Simulation summary

We ran r2SCAN+rVV10, averaged at 300 K on TbCoO3 [Pnma, No. 62] and found that its average hole effective mass is 4.81 mₑ. We ran r2SCAN+rVV10, without spin-orbit coupling, averaged at 300 K, over all directions on Mg3ZnSe4 [P-43m, No. 215] and found that its average hole effective mass is 1.13 mₑ.